We ran DFT (PBEsol) on Zn2In2GaGe (P1) and found that its density of states within about 0.4 eV of the Fermi energy is 0.354 states/eV per atom and its alloy formation enthalpy from the C2/m parent compounds ZnInGa and ZnInGe is -2.392 meV per atom.
We ran rSCAN on trigonal barium silicide (P-3m1) and found that its density of states within about 0.4 eV of the Fermi energy is 0.308 states/eV per atom.
When platinum replacing palladium in VPd12 (Im-3) (x_Pt = 4.17%) is calculated with rev-vdW-DF2, the density of states within about 0.4 eV of the Fermi energy is 1.266 states/eV per atom.
When Ni3AuC (Pm-3m) is calculated with hybrid DFT (HSE06) (remark: doubtful: the run may have ended in a false, metastable or unconverged electronic or spin state), the density of states within about 0.4 eV of the Fermi energy is 0.363 states/eV per atom, the DOS spin polarization near E_F is 6.30 % and the largest on-site spin moment is 0.346 μ_B.
We ran DFT (r2SCAN) on MgSc3Pt2 (Pmc21) and found that its density of states within about 0.4 eV of the Fermi energy is 0.794 states/eV per atom.
We ran DFT (PBEsol) on a neutral hafnium vacancy in Hf6C (P-31m) (28 atoms per supercell) and found that its density of states within about 0.4 eV of the Fermi energy is 0.893 states/eV per atom.
When a neutral magnesium vacancy (14-fold site) in Mg5GaSn (P4/mmm) (28 atoms per supercell) is calculated with DFT (r2SCAN), the density of states within about 0.4 eV of the Fermi energy is 0.242 states/eV per atom.
We ran OFR2 on tin replacing palladium in B2 PdAl (Pm-3m) (x_Sn = 12.5%) and found that its density of states within about 0.4 eV of the Fermi energy is 0.241 states/eV per atom.
When Zn substituting for In (next to 4 In, 4 Mg and 4 Y) in Mg2YIn3 (C2/m) (1 in 18) is calculated with DFT (r2SCAN), the density of states within about 0.4 eV of the Fermi energy is 0.377 states/eV per atom.
We ran hybrid DFT (HSE06) on Sr3Ag2Zn2P4 (P-3m1) and found that its density of states within about 0.4 eV of the Fermi energy is 0.024 states/eV per atom.
We ran DFT (r2SCAN) on CrIr3 (Pm-3m) (remark: doubtful: the average over energy may be far from the value at the Fermi level itself, and can even change the other way) and found that its density of states within about 0.4 eV of the Fermi energy is 0.667 states/eV per atom and its DOS spin polarization near E_F is 36.84 %.
When Ti3C2O (C2/m) is calculated with r2SCAN+SOC, the density of states within about 0.4 eV of the Fermi energy is 0.329 states/eV per atom.